Computed values

WC (space group P-6m2), isostructural with WC, tensile axis [0001], superposed isotropic pressure held at 8 GPa, remaining stresses relaxed, stress and strain with respect to the hydrostatically compressed crystal
functional: DFT-r2SCAN
distance between the W-C neighbours that the load stretches most (at 12.5% tensile strain): 2.280 Å

reaction CHCHC* → CHC* + CH* on Ni-terminated δ-Ni2Si(100) (axes b < a < c) precovered with 15.3 Si per nm², periodic surface cell of 1.05 square nanometres
functional: optB88-vdW//rev-vdW-DF2
remark: the same calculation in rev-vdW-DF2 missed its lab check on clean surfaces' barriers; the surface itself rearranges
activation barrier from the adsorbed reactant: 1.87 eV
reverse activation barrier from the separately adsorbed products: 2.12 eV
energy of the transition state less that on the clean surface, both relative to the gas: -0.27 eV

free-standing (100) slab of nonpolar orthorhombic (Pbcn) Hf0.5Zr0.5O2 with 6 cation layers, hkl for a 4.9 × 5.7 × 5.2 Å cell, Hf/Zr planes alternating, 1 × (O → NH) per face per 30 Å²
functional: r²SCAN+rVV10
remark: not checked against measurements; it may have no barrier to the lower form; only metastable
mean bond length of OH bound to 1 cation (at the surface): 1.98 Å
mean Bader charge of OH bound to 1 cation (at the surface): -0.67 e

orthorhombic Hf0.5Zr0.5O2(100) slab supported on non-crystalline SiO2, O vacancy with added 2 F (charge +2; 0.3 Å into the orthorhombic Hf0.5Zr0.5O2 from the interface; nearest its centre are F at 1.3 Å, Hf at 1.3 Å and O at 1.7 Å) in a stack
functional: PBEsol on HSE06 geometries
remark: atoms' shifts narrowly missed their lab check; one small model of the interface; the alloy is an ordered stand-in; the defect has rebonded away from its first site
initial-state O 1s binding-energy shift caused by the defect (one atom 3.8 Å from the defect's centre): 0.35 eV
initial-state O 1s binding-energy shift caused by the defect (one atom 3.9 Å from the defect's centre): 0.46 eV
initial-state O 1s binding-energy shift caused by the defect (one atom 4.1 Å from the defect's centre): 0.47 eV
initial-state Zr 3d binding-energy shift caused by the defect (one atom 4.3 Å from the defect's centre): 0.81 eV
initial-state O 1s binding-energy shift caused by the defect (one atom 4.4 Å from the defect's centre): 0.56 eV
initial-state O 1s binding-energy shift caused by the defect (one atom 5.1 Å from the defect's centre, the lower in value of 2 sorts there): 0.35 eV

a-InGaZnO (In:Ga:Zn = 1:4:1), O atom (neighbours Ga at 1.86 Å (which has 5 O), Ga at 1.89 Å (5 O), In at 2.11 Å (5 O)), non-defective cell, melt-quench realization 7, spectrum broadened by 1 eV, photon energies calibrated using the experimental ZnO peak
functional: LAK with a full core hole on r²SCAN geometries
remark: such values missed their lab check; a learned potential made the glass
onset of the O K-edge absorption (where the cross-section reaches 0.25 Mb): 531.99 eV
centroid of the O K-edge absorption (over 528 to 548 eV): 538.66 eV
peak energy of the O K-edge absorption (1st of 2 peaks): 534.8 eV
peak energy of the O K-edge absorption (2nd of 2 peaks): 538.9 eV

TiSi2 (space group Cmcm), Cl in an interstitial position (Cl_{i}), p(HCl) = p(H2) = 1 bar, assuming no compound formation
functional: RPBE on rescaled r²SCAN geometries
remark: not checked against measurements
log10 of the solubility in Cl atoms per host atom (100 °C): -98.3
log10 of the solubility in Cl atoms per host atom (400 °C): -57.0
log10 of the solubility in Cl atoms per host atom (800 °C): -37.8

amorphous In-Zn oxide (In:Zn = 1:3), O atom (bonded to 2 In and 2 Zn; 3.59 Å from the defect) at interstitial H (charge -1; as H on metal; nearest metals Zn at 1.6 Å, In at 1.9 Å, Zn at 2.7 Å, Zn at 3.0 Å and Zn at 3.1 Å)
functional: DFT-r2SCAN
remark: not checked against measurements; a learned potential made the glass; usually not the lowest form at this charge; without the cell's charged background, about 0.2 eV higher per unit of positive charge; with the core hole its sign may differ
initial-state O 1s binding-energy shift (relative to its element's mean in the defect-free film): -0.07 eV
initial-state O 1s binding-energy shift (relative to the same atom without the defect): -0.03 eV

HCl-assisted H2O2 oxidation of the Si–H bond in Si(SiH3)2(OH)-H in water (Si cluster model), 1 mol dm⁻³ preassociated etchant, 3 further water molecules treated explicitly, oxidation in more than one elementary step
functional: r²SCAN-D4/SMD//B3LYP-D4
remark: this method missed its lab check; the change with temperature is unreliable
log10 of the Eyring rate per bond in s⁻¹ (80 °C, 1 mol/L of preassociated etchant): 1.2